Computed values

N(CH₃)₃ transfer from adsorbed AlH(N(CH₃)₃) to the Ir(111) surface (leaving adsorbed AlH) by harmonic transition-state theory on RPBE//rev-vdW-DF2 (remark: a bond is so stretched that an adsorbate may be little more than its pieces; the barrier may be far too high, as the path may not begin at the reactant's lowest pose) → lg(k_fwd/s⁻¹) at 200 °C 1.0, lg(k_fwd/s⁻¹) at 300 °C 3.2, lg(k_fwd/s⁻¹) at 400 °C 4.7
reaction Mo(Cp)* → Mo* + (Cp)* on Mo(111) by harmonic transition-state theory on RPBE//rev-vdW-DF2 (remark: DFT didn't follow the whole path) → lg(k_fwd/s⁻¹) at 200 °C -3.2, lg(k_fwd/s⁻¹) at 300 °C -0.5, lg(k_fwd/s⁻¹) at 400 °C 1.4, log₁₀(k_−1/s⁻¹), reverse step, per site with θ = 1 for each reacting adsorbate, T = 300 °C 5.7
the reaction HBr* → Br* + H* on Al-terminated γ-TiAl(110) by harmonic transition-state theory on RPBE//rev-vdW-DF2 → lg(k_fwd/s⁻¹) at 200 °C 11.7, lg(k_fwd/s⁻¹) at 300 °C 11.7, lg(k_fwd/s⁻¹) at 400 °C 11.8, log₁₀(k_−1/s⁻¹), reverse step, per site with θ = 1 for each reacting adsorbate, T = 300 °C -0.5, log10 γ at 300 °C, γ = reaction probability per gas-surface collision -2.6
reaction of adsorbed AlF with adsorbed H to give adsorbed Al and adsorbed HF on the Al/Rh-terminated (110) surface of RhAl by harmonic transition-state theory on r²SCAN+rVV10//rev-vdW-DF2 (remark: the same calculation in rev-vdW-DF2 missed its lab check on barriers; no saddle was found on the path) → log10 of the forward rate constant in s⁻¹ at 200 °C, per site at unit coverages -15.8, log10 of the forward rate constant in s⁻¹ at 300 °C, per site at unit coverages -10.4, log10 of the forward rate constant in s⁻¹ at 400 °C, per site at unit coverages -6.6
SiH₃F* dissociation to SiH₂F* and H* on Mo/Si-terminated t-MoSi₂(110) by harmonic transition-state theory on optB88-vdW//rev-vdW-DF2 (remark: the same calculation in rev-vdW-DF2 missed its lab check on barriers; it probably has a faster way to split) → lg(k_fwd/s⁻¹) at 200 °C 12.8, lg(k_fwd/s⁻¹) at 300 °C 12.8, lg(k_fwd/s⁻¹) at 400 °C 12.8, log₁₀(k_−1/s⁻¹), reverse step, per site with θ = 1 for each reacting adsorbate, T = 300 °C 11.8, log10 γ at 300 °C, γ = reaction probability per gas-surface collision 0.0
the reaction Al(CH3CH(CH2)CH3)Cl* → Al(CH3CH(CH2)CH3)* + Cl* on Al-terminated RuAl(100) by harmonic transition-state theory on RPBE//rev-vdW-DF2 → lg(k_fwd/s⁻¹) at 200 °C 8.1, lg(k_fwd/s⁻¹) at 300 °C 9.0, lg(k_fwd/s⁻¹) at 400 °C 9.6, log₁₀(k_−1/s⁻¹), reverse step, per site with θ = 1 for each reacting adsorbate, T = 300 °C 11.5
the reaction Ni(CO)* → Ni* + CO* on Si-terminated NiSi2(111) by harmonic transition-state theory on RPBE//rev-vdW-DF2 (remark: no saddle was found on the path) → lg(k_fwd/s⁻¹) at 200 °C -1.4, lg(k_fwd/s⁻¹) at 300 °C 1.2, lg(k_fwd/s⁻¹) at 400 °C 3.1, log₁₀(k_−1/s⁻¹), reverse step, per site with θ = 1 for each reacting adsorbate, T = 300 °C 12.3
surface reaction ScBr₂(ads) + H(ads) → ScBr(ads) + HBr(ads) on Al/Sc-terminated Al₃Sc(111) by harmonic transition-state theory on r²SCAN+rVV10//rev-vdW-DF2 (remark: the same calculation in rev-vdW-DF2 missed its lab check on barriers; no saddle was found on the path) → log10 of the forward rate constant in s⁻¹ at 200 °C, per site at unit coverages -18.1, log10 of the forward rate constant in s⁻¹ at 300 °C, per site at unit coverages -12.3, log10 of the forward rate constant in s⁻¹ at 400 °C, per site at unit coverages -8.2, log₁₀(k_−1/s⁻¹), reverse step, per site with θ = 1 for each reacting adsorbate, T = 300 °C 12.2
ring opening of adsorbed cyclo[CCCH(O)CHCHCH] to CCHCHCHCH(C)O* on Ru(10-15) by harmonic transition-state theory on RPBE//rev-vdW-DF2 → lg(k_fwd/s⁻¹) at 200 °C 6.2, lg(k_fwd/s⁻¹) at 300 °C 7.4, lg(k_fwd/s⁻¹) at 400 °C 8.3, log10(k_−1/s⁻¹), reverse step, T = 300 °C 2.7
the reaction CH3CHOH* → CH2CHOH* + H* on Cu(111) by harmonic transition-state theory on RPBE//rev-vdW-DF2 → lg(k_fwd/s⁻¹) at 200 °C 8.6, lg(k_fwd/s⁻¹) at 300 °C 9.6, lg(k_fwd/s⁻¹) at 400 °C 10.3, log₁₀(k_−1/s⁻¹), reverse step, per site with θ = 1 for each reacting adsorbate, T = 300 °C 7.9
the reaction Co(tmeda)Cl2* + Si* → Co(tmeda)Cl* + SiCl* on Co/Si-terminated CoSi(100), tmeda: tetramethylethylenediamine by harmonic transition-state theory on optB88-vdW//rev-vdW-DF2 (remark: the same calculation in rev-vdW-DF2 missed its lab check on barriers) → log10 of the forward rate constant in s⁻¹ at 200 °C, per site at unit coverages 8.8, log10 of the forward rate constant in s⁻¹ at 300 °C, per site at unit coverages 9.5, log10 of the forward rate constant in s⁻¹ at 400 °C, per site at unit coverages 10.0, log₁₀(k_−1/s⁻¹), reverse step, per site with θ = 1 for each reacting adsorbate, T = 300 °C 11.1
reaction RhCp(CO)2* → Rh(CO)2* + (Cp)* on Rh(111) precovered with 10.2 O per nm², periodic surface cell of 1.57 square nanometres by harmonic transition-state theory on optB88-vdW//rev-vdW-DF2 (remark: the same calculation in rev-vdW-DF2 missed its lab check on clean surfaces' barriers; the barrier may be far too high, as the path may not begin at the reactant's lowest pose; DFT didn't follow the whole path; may be too fast, as any rise to the separated fragments isn't counted) → lg(k_fwd/s⁻¹) at 200 °C -15.8, lg(k_fwd/s⁻¹) at 300 °C -10.8, lg(k_fwd/s⁻¹) at 400 °C -7.4, log₁₀ of the reaction probability per gas-surface collision at 300 °C, without blocking by the layer -10.1
loss of one H atom from adsorbed CH₂NH₂ to the Co(0001) surface, leaving CHNH₂* and H* by harmonic transition-state theory on rev-vdW-DF2 (remark: this method missed its lab check on barriers) → lg(k_fwd/s⁻¹) at 200 °C 8.1, lg(k_fwd/s⁻¹) at 300 °C 8.9, lg(k_fwd/s⁻¹) at 400 °C 9.5, log₁₀(k_−1/s⁻¹), reverse step, per site with θ = 1 for each reacting adsorbate, T = 300 °C 7.8
splitting of CH₃C(CH)CH* into CH₃CCH* and CH* on the Mo₃Si(110) surface with silicon as the outermost layer by harmonic transition-state theory on r²SCAN+rVV10//rev-vdW-DF2 (remark: the same calculation in rev-vdW-DF2 missed its lab check on barriers) → lg(k_fwd/s⁻¹) at 200 °C 0.5, lg(k_fwd/s⁻¹) at 300 °C 2.5, lg(k_fwd/s⁻¹) at 400 °C 4.0, log₁₀(k_−1/s⁻¹), reverse step, per site with θ = 1 for each reacting adsorbate, T = 300 °C 9.1
elementary step Co(cyclo[C(CHCH₃)CHCHCHCH])* → Co* + cyclo[C(CHCH₃)CHCHCHCH]* over CoSi₂(111) with Si termination by harmonic transition-state theory on r²SCAN+rVV10//rev-vdW-DF2 (remark: the same calculation in rev-vdW-DF2 missed its lab check on barriers; the program warned about an electronic state) → lg(k_fwd/s⁻¹) at 200 °C -0.9, lg(k_fwd/s⁻¹) at 300 °C 1.5, lg(k_fwd/s⁻¹) at 400 °C 3.2, log₁₀(k_−1/s⁻¹), reverse step, per site with θ = 1 for each reacting adsorbate, T = 300 °C 6.9
the reaction CH3NH* → CH3N* + H* on Si-terminated NbSi2(10-12) by harmonic transition-state theory on optB88-vdW//rev-vdW-DF2 (remark: the same calculation in rev-vdW-DF2 missed its lab check on barriers) → lg(k_fwd/s⁻¹) at 200 °C 2.6, lg(k_fwd/s⁻¹) at 300 °C 4.5, lg(k_fwd/s⁻¹) at 400 °C 5.9, log₁₀(k_−1/s⁻¹), reverse step, per site with θ = 1 for each reacting adsorbate, T = 300 °C 1.7
TiCl₄(ads) → TiCl₃(ads) + Cl(ads) on TiSi₂(111) (C54 phase, Si termination, Si precoverage 8.8 nm⁻²), periodic surface cell of 1.36 square nanometres by harmonic transition-state theory on RPBE//rev-vdW-DF2 (remark: may be too fast, as any rise to the separated fragments isn't counted; the reactant is unbound in this method, so this means little) → lg(k_fwd/s⁻¹) at 200 °C 5.6, lg(k_fwd/s⁻¹) at 300 °C 6.7, lg(k_fwd/s⁻¹) at 400 °C 7.5
cyclo[CH(SiCl)CHCHCHCH]* → C5H5* + SiCl* on the Si-terminated (011) surface of MnP-type RhSi (b < a < c) by harmonic transition-state theory on rev-vdW-DF2 (remark: this method missed its lab check on barriers) → lg(k_fwd/s⁻¹) at 200 °C 6.1, lg(k_fwd/s⁻¹) at 300 °C 7.3, lg(k_fwd/s⁻¹) at 400 °C 8.2, log₁₀(k_−1/s⁻¹), reverse step, per site with θ = 1 for each reacting adsorbate, T = 300 °C 9.8
splitting of surface-bound MoH into adsorbed molybdenum and hydrogen atoms on Si-terminated Mo₅Si₃(110) by harmonic transition-state theory on RPBE//rev-vdW-DF2 (remark: the saddle has no imaginary mode on a rigid slab; DFT didn't follow the whole path) → lg(k_fwd/s⁻¹) at 200 °C 12.4, lg(k_fwd/s⁻¹) at 300 °C 12.5, lg(k_fwd/s⁻¹) at 400 °C 12.7
surface reaction HN(CH₃)₂* → N(CH₃)₂* + H* on the Ni-terminated δ-Ni₂Si(100) surface (axes b < a < c) by harmonic transition-state theory on optB88-vdW//rev-vdW-DF2 (remark: the same calculation in rev-vdW-DF2 missed its lab check on barriers) → lg(k_fwd/s⁻¹) at 200 °C -1.8, lg(k_fwd/s⁻¹) at 300 °C 0.7, lg(k_fwd/s⁻¹) at 400 °C 2.5, log₁₀(k_−1/s⁻¹), reverse step, per site with θ = 1 for each reacting adsorbate, T = 300 °C 3.3, log10 γ at 300 °C, γ = reaction probability per gas-surface collision -3.1
reaction CHCHCCHCH* → CHCHC* + C₂H₂* on Si-terminated PtSi(011) (axes b < a < c) by harmonic transition-state theory on RPBE//rev-vdW-DF2 → lg(k_fwd/s⁻¹) at 200 °C -14.9, lg(k_fwd/s⁻¹) at 300 °C -9.9, lg(k_fwd/s⁻¹) at 400 °C -6.3
reaction CH2C* → CHC* + H* on Si-terminated ZrSi2(021) (axes c < a < b) by harmonic transition-state theory on optB88-vdW//rev-vdW-DF2 (remark: the same calculation in rev-vdW-DF2 missed its lab check on barriers) → lg(k_fwd/s⁻¹) at 200 °C 3.5, lg(k_fwd/s⁻¹) at 300 °C 5.1, lg(k_fwd/s⁻¹) at 400 °C 6.2, log₁₀(k_−1/s⁻¹), reverse step, per site with θ = 1 for each reacting adsorbate, T = 300 °C 4.3
surface reaction HN(CH₃)₂_ads → N(CH₃)₂_ads + H_ads on IrAl(110), Al/Ir termination by harmonic transition-state theory on optB88-vdW//rev-vdW-DF2 (remark: the same calculation in rev-vdW-DF2 missed its lab check on barriers) → lg(k_fwd/s⁻¹) at 200 °C 4.9, lg(k_fwd/s⁻¹) at 300 °C 6.3, lg(k_fwd/s⁻¹) at 400 °C 7.3, log₁₀(k_−1/s⁻¹), reverse step, per site with θ = 1 for each reacting adsorbate, T = 300 °C 6.3, log10 γ at 300 °C, γ = reaction probability per gas-surface collision -0.4
reaction Hf(NH3)CpCl2* → Hf(NH3)CpCl* + Cl* on Hf/N-terminated HfN(100) by harmonic transition-state theory on rev-vdW-DF2 (remark: this method missed its lab check on barriers; the program warned about an electronic state) → lg(k_fwd/s⁻¹) at 200 °C 9.0, lg(k_fwd/s⁻¹) at 300 °C 9.7, lg(k_fwd/s⁻¹) at 400 °C 10.2, log₁₀(k_−1/s⁻¹), reverse step, per site with θ = 1 for each reacting adsorbate, T = 300 °C 8.9